Computed values

K2Ca2SbBi (space group P4mm)
functional: DFT-LDA
average volume per atom: 36.7 Å3/atom